First-principles data

When GaSrY in I4/mmm, #139 is calculated with r2SCAN meta-GGA, the calculated bandgap energy is 0.00 eV. We ran SCAN0 on AgInSe4Zn2 in I-42m, #121 and found that its calculated smallest direct gap is 2.426 eV. We ran r2SCAN meta-GGA on AsGaInSb in P4/nmm, #129 and found that its volume per atom is 23.9 Å3/atom. When B2Nb4SnTe in P-6m2, #187 (-2.4% uniaxial strain along [11-20]) is calculated with DFT (PBEsol), the lowest zone-centre optic mode frequency (negative when imaginary) is 86.79 1/cm. When MgNZr3 in Pmmm, #47 (-2.4% biaxial strain in the (100) plane) is calculated with r2SCAN meta-GGA, the density of states within about 0.2 eV of the Fermi energy is 0.482 states/eV per atom, the energy relative to the unstrained structure is 17.86 meV atom⁻¹ and the mean in-plane normal stress in the tension-positive convention is -6.508 GPa. We ran PET-MAD-S 1.6 (machine-learned potential) on Pd7Te in Fm-3m, #225 (remark: without LO-TO splitting) and found that its top zone-centre optical mode is 205 1/cm. We ran r2SCAN meta-GGA on AuCrO2 in R-3m, #166 (on the lattice of AuNiO2) and found that its mean NN distance is 1.983 Å and its mean Cr-site bond distance (CN = 6) is 1.963 Å. When N4RuTiW2 in P-3m1, #164 is calculated with r2SCAN meta-GGA, the heat of formation is -0.52 eV per atom.